Computed values

## B20 PtAl (P213)
RPA@r2SCAN results
formation energy per atom: -1.09 eV/atom
experiment: formation enthalpy = -47.95 kcal/mol, or -1.04 eV/atom (298 K)

## AgBa₂O₄ (#139)
GGA-PBEsol results
formation energy per atom: -1.67 eV/atom

## In3BiSe (P21/m)
HSE06 hybrid DFT results
remark: doubtful: it includes the strain energy of another functional's geometry
formation energy per atom: -0.18 eV/atom

## Nb₄Na₃KO₁₂ (#229)
r2SCAN meta-GGA results
formation energy per atom: -2.78 eV/atom

## SnCaGe₃O₉ (#5)
PBEsol+D3(BJ) results
remark: doubtful: it includes the strain energy of another functional's geometry
formation energy per atom: -1.90 eV/atom

## CuYMg (#189)
r2SCAN meta-GGA results
formation energy per atom: -0.22 eV/atom

## Au₃Ba₆SbAs₂ (#71)
HSE06 hybrid DFT results
formation energy per atom: -1.04 eV/atom

## Sc₆GeTe₅ (#12)
r2SCAN+SOC results
remark: doubtful: it includes the strain energy of another functional's geometry
formation energy per atom: -1.30 eV/atom

## BiCuCa (#129)
GGA-PBEsol results
formation energy per atom: -0.48 eV/atom

## Bi₈Mg₄Ca₃Ba (#107)
DFT-LDA results
remark: doubtful: it includes the strain energy of another functional's geometry
formation energy per atom: -0.62 eV/atom

## CuLi₃Cl₄ (#160)
HSE06 hybrid DFT results
formation energy per atom: -1.64 eV/atom

## PtVNb₆ (#139)
GGA-PBEsol results
formation energy per atom: -0.16 eV/atom

## Rh₃V₂ (#71)
vdW-DF3-opt2 results
remark: doubtful: it includes the strain energy of another functional's geometry
formation energy per atom: -0.35 eV/atom

## PdPtMg₄Ge₂ (#187)
GGA-PBEsol results
formation energy per atom: -0.52 eV/atom

## ZnCuBa₂ (#194)
HSE06 hybrid DFT results
remark: doubtful: it includes the strain energy of another functional's geometry
formation energy per atom: -0.12 eV/atom

## Pb6SnSe2Te5 (I4mm)
HSE06 hybrid DFT results
remark: doubtful: it includes the strain energy of another functional's geometry
formation energy per atom: -0.46 eV/atom

## CsCl-type AgLa (#221)
HSE06 hybrid DFT results
remark: doubtful: it includes the strain energy of another functional's geometry
formation energy per atom: -0.27 eV/atom

## VTiZr₃N₅ (#44)
DFT-LDA results
remark: not the ground state; doubtful: it includes the strain energy of another functional's geometry
formation energy per atom: -2.14 eV/atom

## Ti₂Cd₂TlCs₃O₈ (#81)
HSE06 hybrid DFT results
formation energy per atom: -2.02 eV/atom

## AuIrY₂C (#123)
optB86b-vdW results
remark: doubtful: it includes the strain energy of another functional's geometry
formation energy per atom: -0.75 eV/atom

## Al₉Ni₂Co₄ (#146)
PET-OMat-S (machine-learned potential) results
formation energy per atom: -0.51 eV/atom

## WAs₄ (#15)
SevenNet-0 (machine-learned potential) results
remark: doubtful: it relaxed to a cell whose proportions differ from the given one's by over 8%
formation energy per atom: 0.00 eV/atom

## Pb4SnSSe4 (I4/m)
GGA-PBEsol results
formation energy per atom: -0.52 eV/atom

## AuMn₂C (#166)
r2SCAN meta-GGA results
formation energy per atom: -0.14 eV/atom

## SnCuZr (#186)
r2SCAN+D3(BJ)-ATM results
formation energy per atom: -0.45 eV/atom

## MnCaCl₆ (#5)
DFT-LDA results
remark: doubtful: it includes the strain energy of another functional's geometry
formation energy per atom: -1.65 eV/atom

## Nb₂Y₅O₁₂ (#12)
GGA-PBEsol results
formation energy per atom: -3.43 eV/atom

## Al₈Pt₂Rh₃Co (#8)
HSE06 hybrid DFT results
formation energy per atom: -0.99 eV/atom

## PdGaCu₂Zr₈ (#89)
r2SCAN meta-GGA results
formation energy per atom: -0.30 eV/atom

## Hf2ScRh2In3 (Ama2)
OFR2 results
remark: doubtful: it includes the strain energy of another functional's geometry
formation energy per atom: -0.64 eV/atom

## Na4MgGe2Se6 (C2)
LAK results
remark: doubtful: it includes the strain energy of another functional's geometry
formation energy per atom: -1.00 eV/atom

## Zn₃Hf₅ (#123)
WC results
remark: doubtful: it includes the strain energy of another functional's geometry
formation energy per atom: -0.17 eV/atom